{"formula": "amorphous Al2O3/bixbyite In2O3(001) interface with one nearby O atom replaced by N", "case": "2.5 Å into the bixbyite In2O3 from interface 1", "xc": "HISS", "remark": "one site in one model; a metastable level in HSE06; the same calculation in HSE06 missed its lab check", "transition level above valence band of bixbyite In2O3 (+3/+2) [eV]": 2.08, "transition level above valence band of bixbyite In2O3 (+2/+1) [eV]": 2.36, "transition level above valence band of bixbyite In2O3 (+1/0) [eV]": 1.77}